aminated monoclinic HfO<sub>2</sub>(001) with 3.8 × 10¹⁴ cm⁻² bridging NH<sub>2</sub> and 3.8 × 10¹⁴ cm⁻² bridging OH, surface Hf atom (bonded to 5 O and N, and to Cl of the adsorbate; 1.3 Å below the adsorbate-free surface's top heavy atom) beside intact adsorbed Cl2, adsorbed at an areal density of 0.95/nm² by HSE06 ΔSCF on r²SCAN+rVV10 geometries (remark: its lab check passed, but had no case like this; the surface is metastable, as it has a lower form; at best metastable, as a reacted form is lower; a bond of the surface opens; less sure for a transition metal in a compound) → binding energy offset of the hafnium 4f7/2 photoemission peak from the substrate's own peak -0.13 eV